When AgBS2 (space group I-42d) is calculated with HLE17, the effective mass of electrons is 0.46 mₑ.

When a sheet of HfZrS3Se (space group C2/m) (2 layers) is calculated with HSEsol, the effective mass of electrons is 0.39 mₑ.